Crystal & System & Method & Remark & XPS chemical shift of Co 2p3/2 from the substrate component [eV] \\
\hline
uncovered (0001) face of cobalt & surface Co atom (bonded to H and 9 Co, and to C of the adsorbate; level with the adsorbate-free surface's top heavy atom) beside intact adsorbed CoCp2, coverage 1.19 × 10¹⁴ cm⁻² & RPBE ΔSCF on r2SCAN+rVV10 geometries & its lab check passed, but had no case like this; partly dissociated, with a bond stretched by over 18%; at best metastable, as a reacted form is lower; about the mean of a spin-split line & -0.12 \\